{"formula": "amorphous In-Ga oxide (In:Ga = 1:1)", "case": "Ga atom (bonded to 5 O; to 4 O without the defect; 2.42 Å from the defect) at interstitial H (charge -1; as a hydroxyl; nearest metals Ga at 2.4 Å, In at 2.5 Å, In at 2.6 Å, Ga at 3.1 Å and In at 3.2 Å)", "xc": "r²SCAN", "remark": "such values missed their lab check; a learned potential made the glass; metals trap two of the electrons, and in HSE06 such forms are almost never as stable as charge +1; includes a lasting rearrangement of the glass", "⁷¹Ga quadrupole coupling constant (C_Q) [MHz]": -13.8, "electric field gradient asymmetry parameter": 0.32}
{"formula": "amorphous mixed oxide of indium, gallium and zinc in the atomic proportions 2:3:1", "case": "In atom (bonded to 6 O; 3.89 Å from the defect) at an O vacancy holding one H (charge +1; as H on metal; the missing O was bonded to 2 Ga and 1 Zn; nearest metals Ga at 1.7 Å, Zn at 2.2 Å, Ga at 2.2 Å, Zn at 2.8 Å and Ga at 3.2 Å)", "xc": "r²SCAN", "remark": "not checked against measurements; a learned potential made the glass; includes a lasting rearrangement of the glass; without the cell's charged background, about 0.2 eV higher per unit of positive charge; with the core hole its sign may differ", "initial-state In 1s binding energy relative to the average for indium in the defect-free film [eV]": -0.15, "In 1s BE shift (initial state only, same atom, defective minus pristine) [eV]": 0.01}
{"formula": "interstitial H near the interface of amorphous Al2O3 on monolayer MoS2", "case": "0.3 Å into the monolayer MoS2 from interface 2, bonded to 1 O at charge +1, bonded to 1 S at charge -1", "xc": "HISS", "remark": "one site in one model; shallow levels aren't counted; includes a wider rearrangement of the stack; its depth differs with its charge", "charge state of lowest formation energy for EF from Ev to Ec of monolayer MoS₂ [e]": 1}
{"formula": "HfZrO4", "sg": "Pc", "case": "Al on Zr's site next to Ta on Hf's site, an ordered alloy, in its lowest form at each charge", "xc": "r²SCAN", "remark": "the supercell may bias an open shell's anisotropy; not checked against measurements", "lowest diagonal component of the elastic dipole tensor in its principal axes, for charge state -1 and a Fermi level at the valence band edge (positive if it swells the crystal) [eV]": -13.5, "intermediate principal value of the force dipole tensor (elastic dipole, positive for dilation of the crystal) in the -1 charge state, EF at the valence band top [eV]": -7.3, "maximum principal elastic dipole, charge -1, EF − E_VBM = 0 (positive for expansion) [eV]": -0.7}
{"formula": "interstitial Si near the interface of HfO2/SiO2 on Si(001)", "case": "2.5 Å into the amorphous HfO2 from interface 2, the first interface of SiO2 with HfO2, bonded to 1 Hf + 3 O at charge +2, bonded to 1 Hf + 3 O at charge 0, Fermi level at the VBM of Si, against Si", "xc": "HSE", "remark": "one site in one model; not checked against measurements", "formation energy, charge state +1 [eV]": 1.18}
{"formula": "gaseous N2H", "case": "name: diazenyl radical", "xc": "binary-encounter-Bethe (BEB) theory on G0W0 levels//ωB97X-D3(BJ)", "remark": "not checked against measurements", "total electron ionization cross section at 70 eV [Å²]": 3.63, "total electron ionization cross section at 100 eV [Å²]": 3.68, "total electron ionization cross section at 200 eV [Å²]": 3.09, "total electron ionization cross section at 500 eV [Å²]": 1.89, "total electron ionization cross section at 1000 eV [Å²]": 1.17}
{"formula": "ferroelectric LiNbO₃", "sg": "R3c, no. 161", "case": "substitutional Au impurity at the Nb site", "xc": "r2SCAN with HSE06 band edges", "remark": "spin-orbit coupling matters here, and is left out; less sure for a partly filled d or f shell; the host's gap is unsure", "transition level ε(0/2−) measured from the VBM [eV]": 2.70, "transition level ε(0/2−) measured down from the CBM [eV]": 2.33}
{"formula": "amorphous mixed oxide of indium, gallium and zinc in the atomic proportions 1:3:2", "case": "8 non-hydroxyl O atoms (those within 4 Å of the defect) at interstitial H (charge +1; as a hydroxyl; nearest metals Ga at 2.4 Å, In at 2.6 Å, Ga at 2.7 Å, Zn at 2.9 Å and Ga at 3.2 Å)", "xc": "r²SCAN", "remark": "not checked against measurements; a learned potential made the glass; without the cell's charged background, about 0.2 eV higher per unit of positive charge", "mean initial-state chemical shift in O 1s binding energy with respect to the same sites in the defect-free host [eV]": 0.10}